First-principles data

| Formula | Symmetry | Case | Functional | Remark | Result |
|---|---|---|---|---|---|
| monoclinic hafnium oxide | P21/c | lutetium on the hafnium site (Lu_Hf), charge +1, spin 1, about C1 symmetry, nucleus: O with 3 Hf at 2.04 to 2.17 Å, 2.72 Å from the atom with the most spin | DD-PBE0 on HSE06 geometries | a lower, rearranged state exists | isotropic ¹⁷O hyperfine coupling a -5.92 MHz; axial ¹⁷O hyperfine coupling b (A∥ = a + 2b) -6.50 MHz; quadrupole coupling eQVzz/h of ¹⁷O -1.43 MHz; net spin on the atom (in its Voronoi cell) 0.078 electrons |
| zircon-type hafnium silicate | - | oxygen vacancy defect paired with titanium on the hafnium site (Vac_O–Ti_Hf), charge -1, spin 1/2, about Cs symmetry, nucleus: O with 1 Si at 1.61 Å, 1 Ti at 2.13 Å and 1 Hf at 2.20 Å, 2.13 Å from the atom with the most spin, mean of 2 alike | HSE | - | isotropic ¹⁷O hyperfine coupling a 5.10 MHz; axial ¹⁷O hyperfine coupling b (A∥ = a + 2b) -1.91 MHz; net spin on the atom (in its Voronoi cell) 0.019 electrons; net s spin on the atom (in its PAW sphere) -0.001 electrons; net p spin on the atom (in its PAW sphere) 0.003 electrons |
| monoclinic ZrO2 | P21/c | Mg on Zr's site next to Si on Zr's site, charge -1, spin 1/2, about C1 symmetry, nucleus: O with 1 Si at 1.60 Å, 1 Zr at 2.10 Å and 1 Mg at 2.18 Å, 2.7 Å from the atom with the most spin | PBEsol on HSE06 geometries | this charge is never the stable one | isotropic ¹⁷O hyperfine coupling a -3.88 MHz; axial ¹⁷O hyperfine coupling b (A∥ = a + 2b) -7.50 MHz; quadrupole coupling eQVzz/h of ¹⁷O -2.68 MHz; net spin on the atom (in its Voronoi cell) 0.044 electrons |
| zircon (ZrSiO4) | - | silicon vacancy defect paired with phosphorus on the silicon site (Vac_Si–P_Si), charge 0, spin 1/2, about Cs symmetry, nucleus: O with 1 O at 1.30 Å and 2 Zr at 2.15 to 2.85 Å, with the most spin, mean of 2 alike | DD-PBE0 on HSE06 geometries | - | isotropic ¹⁷O hyperfine coupling a -43.1 MHz; axial ¹⁷O hyperfine coupling b (A∥ = a + 2b) -87.1 MHz; quadrupole coupling eQVzz/h of ¹⁷O -13.6 MHz; net spin on the atom (in its Voronoi cell) 0.500 electrons |
| low quartz (silica) | - | sulfur on the oxygen site paired with gallium on the silicon site (S_O–Ga_Si), charge 0, spin 1/2, about C1 symmetry, nucleus: O with 2 Si at 1.61 to 1.62 Å, 3.07 Å from the atom with the most spin | r2SCAN on HSE06 geometries | in a test radical the isotropic part was over 25% off the all-electron value | isotropic ¹⁷O hyperfine coupling a -4.10 MHz; axial ¹⁷O hyperfine coupling b (A∥ = a + 2b) -1.86 MHz |
| HZO | Pc | lanthanum on the zirconium site paired with carbon on the oxygen site (La_Zr–C_O), polar orthorhombic phase, Hf and Zr in alternate (001) planes, charge 0, spin 1/2, on the O site with 1 Hf and 2 Zr at a mean 2.11 Å, about C1 symmetry, nucleus: O with 2 Hf at 2.05 to 2.15 Å and 1 Zr at 2.14 Å, 2.86 Å from the atom with the most spin | DD-PBE0 on HSE06 geometries | - | isotropic ¹⁷O hyperfine coupling a -9.61 MHz; axial ¹⁷O hyperfine coupling b (A∥ = a + 2b) -3.11 MHz; quadrupole coupling eQVzz/h of ¹⁷O 2.11 MHz; net spin on the atom (in its Voronoi cell) 0.022 electrons |
| wurtzite aluminum nitride | P63mc | oxygen on the nitrogen site paired with oxygen on the nitrogen site (O_N–O_N), charge -1, spin 1/2, about C1 symmetry, nucleus: O with 3 Al at 1.80 to 1.91 Å, part of the defect, 1.91 Å from the atom with the most spin | DD-PBE0 on HSE06 geometries | this charge is never the stable one | isotropic ¹⁷O hyperfine coupling a -9.47 MHz; axial ¹⁷O hyperfine coupling b (A∥ = a + 2b) -5.25 MHz; quadrupole coupling eQVzz/h of ¹⁷O 2.96 MHz; net spin on the atom (in its Voronoi cell) 0.027 electrons |
| theta-alumina | - | hydrogen interstitial paired with nitrogen on the oxygen site (H_i–N_O), charge +1, spin 1/2, on the O site with 3 Al at a mean 1.79 Å, about C1 symmetry, nucleus: O with 3 Al at 1.75 to 1.88 Å, 2.84 Å from the atom with the most spin | DD-PBE0 on HSE06 geometries | this charge is never the stable one | isotropic ¹⁷O hyperfine coupling a -2.52 MHz; axial ¹⁷O hyperfine coupling b (A∥ = a + 2b) -2.27 MHz; quadrupole coupling eQVzz/h of ¹⁷O 3.01 MHz; net spin on the atom (in its Voronoi cell) 0.011 electrons |